PBEsol+DMFT predicts that TaNbVN3 (space group P3m1) (+1.5% biaxial strain in the (0001) plane) has a largest lasting moment of a d shell in the paramagnet of 0.097 μB, a largest instantaneous moment of a d shell of 1.693 μB and a mass enhancement of the quasiparticles of 1.146.
PET-MAD-S 1.6 (machine-learned potential) gives Li2AgAuAs4 (space group P1) a formation energy of -0.25 eV per atom.
PBEsol+D3(BJ) gives Ca2HgO3 (space group P-3m1) (remark: doubtful: the cell is unstable against strain in DFT) an elastic constant C44 of 18.36 GPa, a Poisson's ratio (Hill average) of 0.383, a longitudinal speed of sound in a polycrystal of 5.037 km/s, a transverse speed of sound in a polycrystal of 2.196 km/s and an elastic Debye temperature of 311.0 K.
PET-OMAD-S (machine-learned potential) predicts that ordered Mg1.5Zn0.5Pd (space group Cmmm) has a volume of 16.0 Å³ per atom.